When the iron palladium silicide FePdSi2 [P21, #4] is calculated with GGA-PBE, the formation energy from the elements is -0.40 eV atom⁻¹.